Calculated properties

Formula; System; Method; Remark; Electromechanical coupling coefficient k_t² [%]
w-AlN:(Zn,O) with Zn substituting 4.17% of cations and O substituting 4.17% of anions; zero pressure, one Al46Zn2N46O2 SQS; LDA; the same calculation in r2SCAN+rVV10 missed its lab check; 7.8
B/Y co-substituted wurtzite AlN with cation-site fractions of 16.7% B and 16.7% Y; zero pressure, one Al32B8Y8N48 SQS; r2SCAN+rVV10; this method missed its lab check; 9.1
w-ZnO with 8.33% Ga and 4.17% compensating vacancies on the cation sublattice; zero pressure, one Zn42Ga4O48 SQS; r²SCAN; not checked against measurements; 8.4
wz-ZnO; (0001) thin film under -2% biaxial strain; LDA; not checked against measurements; 4.8
wurtzite AlN doped with 4.17% B on the cation sites; zero pressure, one Al46B2N48 SQS; r2SCAN+rVV10; this method missed its lab check; 6.2
wurtzite Zn0.67Mg0.33O doped with 16.7% Be on the cation sites; zero pressure, one Zn24Mg16Be8O48 SQS; PBEsol; not checked against measurements; 10.4
Ca/Zr co-substituted wurtzite AlN with cation-site fractions of 25% Ca and 25% Zr; zero pressure, one Al24Ca12Zr12N48 SQS; r²SCAN; the same calculation in r2SCAN+rVV10 missed its lab check; 25.9
wurtzite AlN with In on 8.33% of the cation sites; (0001) film at +2% biaxial strain, one quasi-random Al44In4N48 cell; r²SCAN; the same calculation in r2SCAN+rVV10 missed its lab check; 10.1
Ca/Ta co-substituted wurtzite AlN with cation-site fractions of 16.7% Ca and 8.33% Ta; zero pressure, one Al36Ca8Ta4N48 SQS; r²SCAN; the same calculation in r2SCAN+rVV10 missed its lab check; 9.1
wurtzite AlN with Mg on 4.17% of the cation sites and Hf on 4.17% of the cation sites; stress-free, one quasi-random Al44Mg2Hf2N48 cell; r2SCAN+rVV10; this method missed its lab check; 8.9
Zn/Sn co-substituted wurtzite AlN with cation-site fractions of 12.5% Zn and 12.5% Sn; zero pressure, one Al36Zn6Sn6N48 SQS; HSE06; the same calculation in r2SCAN+rVV10 missed its lab check; 6.2
wurtzite Al0.67Sc0.33N with C and O substituting for 4.17% and 4.17% of the anions, respectively; zero pressure, one Al32Sc16C2N44O2 SQS; r2SCAN+rVV10; this method missed its lab check; 20.5
Mg/Si co-substituted wurtzite AlN with cation-site fractions of 16.7% Mg and 16.7% Si; (0001)-oriented film at +2% biaxial strain, single Al32Mg8Si8N48 special quasirandom structure; LDA; the same calculation in r2SCAN+rVV10 missed its lab check; 14.0
Mg/Nb co-substituted wurtzite GaN with cation-site fractions of 33.3% Mg and 16.7% Nb; zero pressure, one Ga24Mg16Nb8N48 SQS; HSE06; not checked against measurements; 9.8
Ca/Hf co-substituted wurtzite Al0.67Sc0.33N with cation-site fractions of 2.08% Ca and 2.08% Hf; zero pressure, one Al30Sc16HfCaN48 SQS; HSE06; the same calculation in r2SCAN+rVV10 missed its lab check; 22.4
Zn/Si co-substituted wurtzite Al0.67Sc0.33N with cation-site fractions of 8.33% Zn and 8.33% Si; zero pressure, one Al24Sc16Si4Zn4N48 SQS; PBEsol; the same calculation in r2SCAN+rVV10 missed its lab check; 22.9
wurtzite GaN with O on 12.5% of the anion sites and compensating vacancies on 4.17% of the cation sites; stress-free, Ga46N42O6 cell; PBEsol; not checked against measurements; 1.7
wurtzite AlN doped with 4.17% B on the cation sites; (0001)-oriented film at -1% biaxial strain, single Al46B2N48 special quasirandom structure; PBEsol; the same calculation in r2SCAN+rVV10 missed its lab check; 5.2
wurtzite ZnO with Ca on 16.7% of the cation sites; stress-free, one quasi-random Zn40Ca8O48 cell; LDA; not checked against measurements; 14.3
wurtzite ZnO doped with 25% Be on the cation sites; zero pressure, one Zn36Be12O48 SQS; LDA; "not checked against measurements; functionals disagree widely"; 5.5
Mg/Hf co-substituted wurtzite GaN with cation-site fractions of 8.33% Mg and 8.33% Hf; zero pressure, one Ga40Mg4Hf4N48 SQS; HSE06; not checked against measurements; 4.3
wurtzite Ga0.75Sc0.25N doped with 25% Al on the cation sites; zero pressure, one Ga24Sc12Al12N48 SQS; r2SCAN+rVV10; not checked against measurements; 9.7
wurtzite Al0.83Sc0.17N doped with 12.5% Lu on the cation sites; zero pressure, one Al34Sc8Lu6N48 SQS; LDA; the same calculation in r2SCAN+rVV10 missed its lab check; 21.0
Ca/Si co-substituted wurtzite GaN with cation-site fractions of 12.5% Ca and 12.5% Si; zero pressure, one Ga36Ca6Si6N48 SQS; HSE06; not checked against measurements; 2.1